Calculated properties

## Pu3PtK2O12 (space group P1)
r²SCAN results
theoretical lowest direct bandgap: 0.86 eV
theoretical E_g (with SOC): 0.74 eV

## BaAl(BO3)F2 (space group P-62c)
r²SCAN results
electron effective mass: 0.47 m_e

## Cs2RuI2F4 (space group C2/m)
HSE results
theoretical band-gap energy: 1.63 eV

## Rb3KCu2F9 (space group P-3m1)
r²SCAN results
m_n* parallel to the (001) plane: 29 m_e